Simulation summary

According to r2SCAN on HSE06 geometries, a silicon–hydrogen defect pair (Si$_\text{Al}$–H$_\text{i}$) in alpha-aluminium oxide (R$\bar{3}$c, no. 167) (charge +1, spin 1/2, about C1 symmetry, nucleus: O with 4 Al at 1.87 to 1.97 Å and 1 H at 2.01 Å, 2.01 Å from the atom with the most spin) (remark: this charge is never the stable one) has a ¹⁷O nuclear quadrupole coupling e²Qq/h of 1.95 MHz and an atomic spin population (Voronoi partitioning) of 0.056 electrons.
At the r2SCAN on HSE06 geometries level, a hafnium self-interstitial (Hf$_\text{i}$) in monoclinic hafnium dioxide (charge +3, spin 1/2, about C1 symmetry, nucleus: O with 4 Hf at 2.03 to 2.29 Å, 4.29 Å from the atom with the most spin) shows a ¹⁷O nuclear quadrupole coupling e²Qq/h of 1.17 MHz and an atomic spin population (Voronoi partitioning) of 0.026 electrons.
At the r2SCAN on HSE06 geometries level, an aluminum–copper defect pair (Al$_\text{Si}$–Cu$_\text{i}$) in α-quartz silicon dioxide (P3$_2$21, no. 154) (charge +1, spin 1/2, about C1 symmetry, nucleus: O with 2 Si at 1.63 to 1.66 Å, 2.4 Å from the atom with the most spin) shows a ¹⁷O nuclear quadrupole coupling e²Qq/h of -4.64 MHz and an atomic spin population (Voronoi partitioning) of 0.022 electrons.
According to r2SCAN on HSE06 geometries, La on Zr's site in HfZrO4 (Pc) (polar orthorhombic phase, Hf and Zr in alternate (001) planes, charge 0, spin 1/2, about C1 symmetry, nucleus: O with 1 Hf at 2.08 Å, 1 O at 2.08 Å, 1 Zr at 2.12 Å and 1 La at 2.32 Å, with the most spin) (remark: a lower, rearranged state exists) has a ¹⁷O nuclear quadrupole coupling e²Qq/h of -8.10 MHz and an atomic spin population (Voronoi partitioning) of 0.493 electrons.
According to DD-PBE0 on HSE06 geometries, a manganese-on-gallium substitution (Mn$_\text{Ga}$) in β-gallia (C2/m, no. 12) (charge 0, spin 2, on the Ga site with 6 O at a mean 2.00 Å, about C1 symmetry, nucleus: O with 3 Ga at 1.84 to 2.03 Å and 1 Mn at 2.21 Å, 2.21 Å from the atom with the most spin) (remark: the sign means little, as η is near 1) has a ¹⁷O nuclear quadrupole coupling e²Qq/h of 3.05 MHz.